Calculated properties

At the transition-state theory on r²SCAN+rVV10 level, dicobalt hexacarbonyl tert-butylacetylene adsorbed on a full inhibitor layer of aniline (bound by aniline → C6H6N* + ½ H2; 4.5 per nm²), less one molecule per cell, on clean TiN(100) surface (1.78 nm² cell) (remark: not checked against measurements; with estimated vibrations) shows an Arrhenius parameter E_a of molecular desorption at 250 °C of 0.75 eV, a log10 of the prefactor of molecular desorption in s⁻¹ at 250 °C of 18.9, a log10 of the rate coefficient for molecular desorption in s⁻¹ at 150 °C of 10.0, a log10 of the rate coefficient for molecular desorption in s⁻¹ at 250 °C of 11.7 and a log10 of the rate coefficient for molecular desorption in s⁻¹ at 350 °C of 12.8. At the rev-vdW-DF2//r²SCAN+rVV10 level, the reaction MoCl5 → MoCl4* + Cl* at a full inhibitor layer of trimethoxy(propyl)silane (bound by Si(nPr)(OMe)3 + H* → SiC5H13O2* + CH4O; 1.6 per nm²) on OH-terminated amorphous Ta₂O₅ (4.7 OH nm⁻²) (1.27 nm² cell) (remark: not checked against measurements; in the adsorbed product the ligand only bridges to the surface; one patch of a glass that a learned potential made; the slab has a lower form) shows a ΔE_rxn (separated reactants → adsorbed products) of -1.01 eV. At the transition-state theory on r²SCAN+rVV10 level, bis(ethylcyclopentadienyl)ruthenium adsorbed on a full inhibitor layer of 1,3-diisopropylimidazol-2-ylidene (bound by IiPr → C9H15N2* + ½ H2; 1.9 per nm²) on clean Ru(0001) (1.57 nm² cell, gas at 10 Pa) (remark: not checked against measurements; with estimated vibrations) shows a log10 θ_mol,eq (fractional, non-reactive) at 250 °C of -8.7. According to transition-state theory on r²SCAN+rVV10, the reaction Ru(CO)3(tmm·H)* + H2 → RuH(CO)3* + tmm·H2 on Si(100)-(2×1), with one H on each dimer atom, carrying the product of Si-H* + Ru(tmm)(CO)3 → Si-Ru(CO)3(tmm·H)* (1.18 nm² cell, gas at 10 Pa) (remark: not checked against measurements; the precursor's own reaction is doubtful) has a log10[k_des(product) (s⁻¹)] at 250 °C of 7.3 and a log10 of the reactive uptake coefficient at 250 °C of -13.4. According to transition-state theory on rev-vdW-DF2//r²SCAN+rVV10, the reaction [C4H9S]* + InMe3 → Me* + [C4H9S]InMe2 (InMe3 = trimethylindium) at a full inhibitor layer of butanethiol (bound by BuSH + OH* → C4H9S* + H2O; 3.3 per nm²) on OH-terminated amorphous HfO₂ (6.7 OH nm⁻²) (1.19 nm² cell, gas at 10 Pa) (remark: not checked against measurements; from a constrained structure, not a true saddle; one patch of a glass that a learned potential made; the products lie above the transition state; the separated products may be too high; with estimated vibrations) has a log10 of the net rate per site in s⁻¹ at 150 °C, ignoring competing reactions of -3.5, a log10 of the net rate per site in s⁻¹ at 250 °C, ignoring competing reactions of -3.2 and a log10 of the net rate per site in s⁻¹ at 350 °C, ignoring competing reactions of -3.0. According to transition-state theory on rev-vdW-DF2//r²SCAN+rVV10, the reaction N-H* + Ru(EtCp)2 → N-Ru(EtCp)* + EtCpH (Ru(EtCp)2 = bis(ethylcyclopentadienyl)ruthenium) at a full inhibitor layer of phenol (bound by phenol → C6H5O* + H*; 1.7 per nm²), less one molecule per cell, on amorphous Si₃N₄ with 4.3×10¹⁴ cm⁻² NH₂ and 4.3×10¹⁴ cm⁻² NH (1.16 nm² cell, gas at 10 Pa) (remark: not checked against measurements; an unconfirmed saddle; its edge-sharing tetrahedra may be unusually reactive; one patch of a glass that a learned potential made; the slab has a lower form; with estimated vibrations) has an Arrhenius activation energy of the reaction from the adsorbed state at 250 °C of 2.23 eV, a log10 of the rate constant from the adsorbed state in s⁻¹ at 250 °C of -8.6, a log10 of the reverse rate constant in s⁻¹ at 250 °C of 9.5 and a log10 of the reactive uptake coefficient at 250 °C of -20.3. At the transition-state theory on optB88-vdW//r²SCAN+rVV10 level, (ethylcyclopentadienyl)(pyrrolyl)ruthenium adsorbed on a full inhibitor layer of butanethiol (bound by BuSH → C4H9S* + ½ H2; 6.1 per nm²) on bare Cu(111) (1.48 nm² cell, gas at 10 Pa) (remark: not checked against measurements; with estimated vibrations) shows a log10 θ_mol,eq (fractional, non-reactive) at 250 °C of -9.4. According to transition-state theory on HSE06-D3(BJ)//r²SCAN+rVV10, bis(acetylacetonato)dioxomolybdenum adsorbed on a full inhibitor layer of acetic acid (bound by AcOH + OH* → C2H3O2* + H2O; 5.4 per nm²), less one molecule per cell, on OH-terminated amorphous Al₂O₃ (7.2 OH nm⁻²) (1.11 nm² cell, gas at 10 Pa) (remark: not checked against measurements; one patch of a glass that a learned potential made; the reference layer relaxed to a lower form; the slab has a lower form; with estimated vibrations) has a log10 θ_mol,eq (fractional, non-reactive) at 250 °C of -3.9. At the transition-state theory on rev-vdW-DF2//r²SCAN+rVV10 level, dicarbonyl(methylcyclopentadienyl)(nitrosyl)molybdenum adsorbed on a full inhibitor layer of butanethiol (bound by BuSH → C4H9S* + ½ H2; 6.1 per nm²), less one molecule per cell, on bare W(110) (1.48 nm² cell, gas at 10 Pa) (remark: not checked against measurements; it binds more strongly between the inhibitors; the reference layer relaxed to a lower form; with estimated vibrations) shows a log10 θ_mol,eq (fractional, non-reactive) at 250 °C of -9.5. At the HSE06-D3(BJ)//r²SCAN+rVV10 level, the reaction O-H* + Ru(EtCp)2 → O-Ru(EtCp)* + EtCpH (Ru(EtCp)2 = bis(ethylcyclopentadienyl)ruthenium) at a full inhibitor layer of octylphosphonic acid (bound by OctPO3H2 + OH* → PC8H18O3* + H2O; 4.1 per nm²), less one molecule per cell, on OH-terminated amorphous SiO₂ (4.1 OH nm⁻²) (1.45 nm² cell) (remark: not checked against measurements; from a constrained structure, not a true saddle; one patch of a glass that a learned potential made; the reference layer relaxed to a lower form; the slab has a lower form) shows a transition-state energy relative to the separated reactants of 3.03 eV and a reaction barrier from the adsorbed state of 3.76 eV. At the r²SCAN+rVV10 level, bis(dimethylamino)dimethylsilane adsorbed on native cobalt oxide, modelled as wurtzite CoO(0001) with 5.7 bridging OH/nm² (1.40 nm² cell) (remark: includes a rearrangement of the surface) shows a μ_cell(after adsorption) − μ_cell(before adsorption), positive for the positive end outward of 0.31 e Å, a zero-point energy (ZPE) contribution to the adsorption energy of 0.13 eV and an adsorption entropy ΔS_ads at 250 °C and 1 bar, harmonic approximation of -265 J/(mol K). At the r²SCAN+rVV10 level, the reaction [C4H9S]* + MoCl5 → Cl* + [C4H9S]MoCl4 at a full inhibitor layer of butanethiol (bound by BuSH → C4H9S* + ½ H2; 7.0 per nm²) on clean Rh(111) (0.99 nm² cell) (remark: not checked against measurements; a surface atom is drawn up, over an unknown barrier; an inhibitor lifts off the surface, over an unknown barrier; from a constrained structure, not a true saddle; r2SCAN+rVV10's magnetism here may be an artefact) shows a transition-state energy relative to the separated reactants of 2.83 eV. At the r²SCAN+rVV10 level, MoCl5 adsorbed on a full inhibitor layer of ethanol (bound by EtOH → C2H5O* + H*; 5.1 per nm²) on bare C54-TiSi2(001) (1.57 nm² cell) (remark: not checked against measurements; the adsorbed precursor is ionized, so this holds only at about one per cell; the slab has a lower form) shows an adsorption energy of the intact molecule, negative when bound of -1.52 eV. At the r²SCAN+rVV10 level, MoCl5 adsorbed on a full inhibitor layer of butylphosphonic acid (bound by BuPO3H2 → PC4H10O3* + ½ H2; 4.8 per nm²) on clean Pt(111) (1.67 nm² cell) shows a d_min(Cl_molecule–H_inhibitor) of 2.06 Å, a d_min(Mo_molecule–O_inhibitor) of 2.08 Å, a height of the precursor's Mo relative to the undisturbed layer's topmost non-H atom of 1.8 Å and a net Bader charge of the adsorbed molecule of -0.05 e. At the rev-vdW-DF2//r²SCAN+rVV10 level, the reaction Mo(MeCp)(CO)2(NO) → O* + C8H7MoNO2* (Mo(MeCp)(CO)2(NO) = dicarbonyl(methylcyclopentadienyl)(nitrosyl)molybdenum) at a full inhibitor layer of aniline (bound by aniline → C6H6N* + ½ H2; 2.6 per nm²) on clean Mo(110) (1.54 nm² cell) (remark: not checked against measurements; a spectator ligand has slipped on or left its metal; other bonds change too; the inhibitors move aside, over an unknown barrier) shows a ΔE_rxn (separated reactants → adsorbed products) of -1.19 eV. At the transition-state theory on r²SCAN+rVV10 (no better than guessing on published processes) level, the initial uptake of dicarbonyl(cyclopentadienyl)cobalt with no inhibitor on TiN(111) with a full O layer on the sites of the next N layer and one third of the O terminated by H, versus amorphous SiO₂ (4.1 OH/nm²) (precursor at 10 Pa) (remark: this method missed its lab check on sticking probabilities; first steps on ideal surfaces, not a film's selectivity; one patch of a glass that a learned potential made; the slab has a lower form; this approach missed its lab check on selectivity; uptake on SiO2 may be too low; uptake on oxidised TiN is rough) shows a log₁₀ of the uptake-rate ratio of oxidized TiN to SiO₂ at 150 °C of 11.8, a log₁₀ of the uptake-rate ratio of oxidized TiN to SiO₂ at 250 °C of 10.2 and a log₁₀ of the uptake-rate ratio of oxidized TiN to SiO₂ at 350 °C of 8.8. According to r²SCAN+rVV10, the reaction MoH(C5H5)2* + H2 → MoH2(C5H5)* + CpH on a-TiO₂/O-MoH(C₅H₅)₂* with 4.1 OH nm⁻², formed via O-H* + MoCp2H2 → O-MoH(C₅H₅)₂* + H₂ (1.46 nm² cell) (remark: one patch of a glass that a learned potential made; the reference surface relaxed to a lower form; the surface rearranged as it relaxed) has a length of the Mo-H bond created by the reaction, measured in the product of 1.67 Å. According to transition-state theory on rev-vdW-DF2//r²SCAN+rVV10, MoCl5 adsorbed on pristine Si–Co–Si trilayer-terminated CoSi₂(111) (1.10 nm² cell, gas at 10 Pa) (remark: not checked against measurements; a lower, reacted state exists) has a log10 θ_mol,eq (fractional, non-reactive) at 250 °C of 0.0. At the optB88-vdW//r²SCAN+rVV10 level, the reaction Ru(tmm)(CO)3 → Ru(tmm)(CO)2* + CO (Ru(tmm)(CO)3 = tricarbonyl(trimethylenemethane)ruthenium) at a full inhibitor layer of acetic acid (bound by AcOH + OH* → C2H3O2* + H2O; 4.1 per nm²) on amorphous MoO₃ slab with a surface OH density of 4.1 per nm², modeling the native oxide on molybdenum (1.46 nm² cell) (remark: not checked against measurements; from a constrained structure, not a true saddle; one patch of a glass that a learned potential made; the reference layer relaxed to a lower form) shows an increase in TS energy caused by the inhibitor, relative to the uninhibited surface, each at its best site of 0.47 eV. At the transition-state theory on r²SCAN+rVV10 level, the reaction Ru(tmm)(CO)3 → C7H5O3Ru* + H* (by C-H scission; Ru(tmm)(CO)3 = tricarbonyl(trimethylenemethane)ruthenium) at a full inhibitor layer of butylphosphonic acid (bound by BuPO3H2 → PC4H10O3* + ½ H2; 5.4 per nm²), less one molecule per cell, on clean Co(0001) (1.47 nm² cell, gas at 10 Pa) (remark: not checked against measurements; an unconfirmed saddle; the inhibitors move aside, over an unknown barrier; the top may be a constrained point on the way into the layer; with estimated vibrations) shows an Arrhenius activation energy of the reaction from the adsorbed state at 250 °C of 2.06 eV, a log10(A / s⁻¹) for the reaction from the adsorbed state at 250 °C of 12.2, a log10 of the rate constant from the adsorbed state in s⁻¹ at 250 °C of -7.7, a log10 of the reverse rate constant in s⁻¹ at 250 °C of 11.2 and a log10 of the reactive uptake coefficient at 250 °C of -21.0. According to r²SCAN+rVV10, the reaction Ge-H* + Ru(tmm)(CO)3 → Ge-Ru(CO)3(tmm·H)* (Ru(tmm)(CO)3 = tricarbonyl(trimethylenemethane)ruthenium) on Si₀.₅Ge₀.₅(100) whose mixed Si-Ge dimers bear OH on Si and H on Ge, on alternating sides of the row (1.22 nm² cell) (remark: one random arrangement of the alloy) has a H–C separation at the saddle point for the bond that forms of 1.24 Å, a Ru–Ge separation at the saddle point for the bond that forms of 3.97 Å, a d_TS(Ge–H) of the bond cleaved in the reaction of 2.29 Å and a lower bound on ν_imag of the transition state of 209 cm^-1. According to r²SCAN+rVV10, the reaction N-H* + MoO2Cl2 → N-MoO2Cl* + HCl on θ-TaN(0001) surface with NH at full coverage in place of the next N layer (0.89 nm² cell) (remark: this method missed its lab check on barriers; crowded by its periodic images; its electronic state is in doubt; the adsorbed molecule is an ion) has a reaction barrier from the adsorbed state of 1.07 eV. At the optB88-vdW//r²SCAN+rVV10 level, the reaction O-H* + Mo(PhEt)2 → O-Mo(PhEt)(PhEt·H)* (Mo(PhEt)2 = bis(ethylbenzene)molybdenum) on amorphous WO₃ slab with a surface OH density of 4.1 per nm², modeling the native oxide on tungsten (1.46 nm² cell) (remark: not checked against measurements; one patch of a glass that a learned potential made; the path runs on past a lower product) shows a ΔE_rxn (separated reactants → adsorbed products) of -1.44 eV.